DFT results

According to PBEsol+D3(BJ), GaB7N8 in P3m1 (remark: doubtful: it includes the strain energy of another functional's geometry) has a mixing energy relative to GaN and BN in the P63mc structure of 202.6 meV atom⁻¹.